{"compound": "BaTlI₃", "space_group": "No. 62", "method": "r2SCAN+rVV10", "total magnetic moment per atom [Bohr magnetons per atom]": 0.0}
{"compound": "orthorhombic BeSiN₂", "space_group": "No. 33", "expt.": "density 3.24 g/cm³ (298 K, X-ray)", "method": "DFT-r2SCAN", "density ρ [g/cm^3]": 3.24, "energy relative to the most stable decomposition products [meV per atom]": -143, "energy of cohesion [eV atom⁻¹]": 5.91}
{"compound": "Mn₂CaP₂", "space_group": "No. 164", "method": "r2SCAN, averaged at 300 K", "average hole effective mass [m0]": 0.49}
{"compound": "AlSc₃O", "space_group": "No. 63", "method": "r2SCAN+rVV10", "density ρ [g/cm^3]": 3.48, "energy relative to the most stable decomposition products [meV per atom]": 40, "energy of cohesion [eV atom⁻¹]": 5.40, "total DOS at the Fermi energy [per eV per atom]": 0.63}